First-principles data

Sr2PdSn3 in Cm | PBEsol | density 6.593 g/cm³ | mean distance to the nearest neighbour 2.911 Å | lattice constant a 11.26 Å | lattice constant b 4.951 Å | lattice constant c 7.944 Å | β of the conventional cell 133.5 °
La3LuCo4Si4 in I4mm | r2SCAN | density 6.644 g/cm³ | mean distance to the nearest neighbour 2.510 Å | lattice constant a 5.482 Å | lattice constant c 15.63 Å | mean distance from La to its 8 nearest neighbours 3.089 Å | mean distance from Lu to its 8 nearest neighbours 2.851 Å
TaAg3Zn2 in P4/mmm | r2SCAN | density 10.91 g/cm³ | mean distance to the nearest neighbour 2.772 Å | lattice constant a 2.858 Å | lattice constant c 11.84 Å | mean distance from the Ag site to its first shell of neighbours 2.930 Å
ordered Hf0.5Ti0.5Se1.5S0.5 in C2 | r2SCAN+rVV10 | density 5.945 g/cm³ | mean distance to the nearest neighbour 2.531 Å | lattice constant a 12.18 Å | lattice constant b 7.251 Å | lattice constant c 6.264 Å | β of the conventional cell 90.00 °
In8SnPb in C2/m | r2SCAN | density 7.642 g/cm³ | mean distance to the nearest neighbour 3.249 Å | lattice constant b 3.483 Å | lattice constant c 5.610 Å | β of the conventional cell 101.2 ° | mean distance from Sn to its 12 nearest neighbours 3.417 Å
Ca4Al3CoO10 in C2 | r2SCAN | density 3.713 g/cm³ | mean distance to the nearest neighbour 1.916 Å | lattice constant a 15.48 Å | lattice constant b 5.201 Å | lattice constant c 5.433 Å | β of the conventional cell 109.7 °
LuGa2Ge2 in I4/mmm | r2SCAN | density 7.659 g/cm³ | mean distance to the nearest neighbour 2.627 Å | lattice constant a 4.790 Å | lattice constant c 8.687 Å | mean distance from the Lu site to its 18 nearest neighbours 3.384 Å
Sc2MnFeAu8 in I4/mmm | r2SCAN | density 14.10 g/cm³ | mean distance to the nearest neighbour 2.808 Å | lattice constant a 4.908 Å | lattice constant c 17.38 Å | mean distance from Mn to its 10 nearest neighbours 2.829 Å | mean distance from Fe to its 10 nearest neighbours 2.819 Å